Simulation summary

We ran r²SCAN+D3(BJ) on 2H-NbS2 (P63/mmc) (+1.5% biaxial strain in the (0001) plane) and found that its out-of-plane strain normal to (0001) is -0.714 %.
We ran r²SCAN+D3(BJ) on TaW3Se8 (P-6m2) and found that its cell volume per atom is 20.9 Å³/atom.
When Cu2SiSe3 (Cm, #8) (Cm-type order, 50% pairs of dissimilar atoms) is calculated with rSCAN (remark: doubtful: it includes the strain energy of another functional's geometry), the energy per atom referenced to the Imm2 atomic arrangement is 95.30 meV atom⁻¹.
When Ta2CrFe (P4/mmm) is calculated with RPA@PBEsol (remark: doubtful: it includes the strain energy of another functional's geometry), the energy per atom referenced to the Fm-3m atomic arrangement is 6.777 meV atom⁻¹.
We ran PET-OMat-S (machine-learned potential) on SnGe4Si7 (P3m1) (+3% biaxial strain in the (0001) plane) and found that its energy difference ΔE with respect to the unstrained lattice is 19.13 meV atom⁻¹ and its average in-plane normal stress (+ tensile, − compressive) is 4.258 GPa.
When Fr4MgP2 (R-3m, #166) is calculated with GGA-PBEsol (remark: without LO-TO splitting), the highest optical phonon frequency at Γ is 460 cm⁻¹.
We ran HSE on CoAl2SO8 (Cmmm, #65) and found that its formation energy per atom is -1.78 eV atom⁻¹.
We ran r²SCAN on Ni7Pd2 (P-31m, #162) and found that its average DOS within approximately ±0.2 eV of the Fermi level is 1.230 states/eV per atom, its spin polarisation near the Fermi level is -77.77 % and its maximum local spin moment is 0.814 μ_B.